Calculated properties

## short-circuited Mo(110)/Hf0.5Zr0.5O2(001)/Mo(110) capacitor with a polar Pca2_1 film, 8 cation planes thick, ordered alloy, bcc Mo strained to fit the film, abrupt single-domain model, polarization counted from cubic fluorite, polarized from bottom to top, with one added H atom in the top electrode, one per 79 Å², neutral cell, planes counted from the interface that the polarization points away from
r²SCAN+rVV10 results
remark: not checked against measurements
Bader charge averaged over the cations in cation plane 7: 2.66 e
Bader charge averaged over the cations in cation plane 8: 2.25 e

## 0.5 ML O(3-fold hollow)/Mo(110)-(2×1), C atom (bonded to 2 H, N and C; one of 4 alike) of intact adsorbed Hf(NEtMe)4, surface coverage 0.55 nm⁻²
RPBE ΔSCF on r²SCAN+rVV10 geometries results
remark: its lab check passed, but had no case like this; at best metastable, as a reacted form is lower
C 1s binding energy (referenced to the Fermi level, calibrated to one measured line): 284.87 eV

## bare (110)-oriented W, band of the symmetric W-O stretch of O bonded to three W (one mode per cell) at the reacting site after the step MoO2Cl2 → MoOCl2* + O*, cell area 1.1 nm²
r²SCAN+rVV10 results
remark: such values missed their lab check in r2SCAN+rVV10; the product may have lower forms
harm. freq.: 556 1/cm

## RuAl in Pm-3m, tantalum diffusing by the vacancy mechanism, from substitutional Ta on the Ru sublattice plus an Ru vacancy, the most stable pair having Ta on an Al site
PBEsol on r²SCAN geometries results
remark: the same calculation in r2SCAN missed its lab check; an upper bound
Q at fixed vacancy concentration: 2.13 eV